1. H-covered InP(001)-2×2, neutral As atom on P's site, one H on each dimer, 1.39 nm² cell: r2SCAN+rVV10 (remark: this method missed its lab check) segregation energy from the ninth atomic layer to the top atomic layer (a covered site) (negative if favourable) 0.22 eV, segregation energy from the ninth atomic layer to the top atomic layer (a threefold site next to one anion) (negative if favourable) -0.18 eV, segregation energy from the ninth atomic layer to the third atomic layer (negative if favourable) -0.15 eV, segregation energy from the ninth atomic layer to the fifth atomic layer (negative if favourable) -0.01 eV, segregation energy from the ninth atomic layer to the seventh atomic layer (negative if favourable) -0.03 eV
2. the reaction CH2CHC* → CHCHC* + H* on Ir(111): rev-vdW-DF2 C-H distance in the transition state (breaking bond) 1.46 Å, magnitude of the transition state's imaginary frequency (rigid slab) 746 cm-1, net Bader charge on the adsorbate in the transition state -0.41 e, zero-point correction to the forward barrier -0.14 eV
3. AlMeCl2 adsorbed on bare Co(0001), coverage 1.19 per nm², reacted: split into AlCH3 (on Co) and 2 × Cl (on Co), 2 Al-Cl bonds opened: vdW-DF2 (remark: the same calculation in r2SCAN+rVV10 missed its lab check; counts from the monomer, though the vapour can be largely dimers) reactive adsorption energy from the gas (negative if exothermic) -0.89 eV
4. single hydrogen atom at an oxygen vacancy site in amorphous In-Ga-Zn oxide, cation ratio In:Ga:Zn = 4:1:1, mean across 3 sites, each next to 3 In and 1 Zn, Fermi level at the bottom of the conduction band, with respect to ½O₂ and ½H₂: HSE (remark: a learned potential made the glass; not checked against measurements) formation energy (charge +1) 2.93 eV
5. bare α-quartz SiO2(0001), closed by siloxane bridges, etch step (*O)4Si + H2O(g) → (*O)3Si(OH) + *OH (H2O breaking the Si-O back bond), 1.44 nm² supercell: transition-state theory on r2SCAN+rVV10 (remark: this method missed its lab check on barriers; a higher saddle may lie on the way) log10 of the rate of crossing the barrier in s⁻¹ (from the gas at 1 Torr, per free site, 25 °C) -36.1, log10 of the rate of crossing the barrier in s⁻¹ (from the gas at 1 Torr, per free site, 250 °C) -20.0, log10 of the rate of crossing the barrier in s⁻¹ (from the gas at 1 Torr, per free site, 600 °C) -11.4, log10 of the rate constant of crossing the barrier in s⁻¹ (from the adsorbed state, 25 °C) -30.7, log10 of the rate constant of crossing the barrier in s⁻¹ (from the adsorbed state, 250 °C) -13.6
6. SiGe (space group F-43m) doped with 2.2×10²⁰ cm⁻³ Al occupying 0.926% of the Ge sublattice, ordered alloy phase, periodic dopants in the neutral charge state, undoped r2SCAN lattice vectors, spin-orbit effects omitted: LAK on r2SCAN geometries (remark: the same calculation in HSE06 missed its lab check) calculated change in the band gap on doping (between the host-like band edges) -0.024 eV
7. oxygen vacancy near the a-Al₂O₃/a-InGaZnO₄ interface, 3.9 Å from interface 2 in a-InGaZnO₄, coordinated by 3 Ga and 1 Zn: r²SCAN (remark: one site in one model; one charge is only metastable; the glass itself may hold the carrier; an unsure charge correction; the same calculation in HSE06 missed its lab check) transition level above valence band of amorphous InGaZnO4 (+1/0) 1.75 eV
8. gaseous GeH3, name: germyl radical: CCSD(T)//ωB97X-D3(BJ) (remark: not checked against measurements) vertical ionization energy 8.72 eV, adiabatic ionization energy 7.97 eV, vertical electron affinity 1.03 eV, adiabatic electron affinity 1.61 eV, anion vertical detachment energy 2.15 eV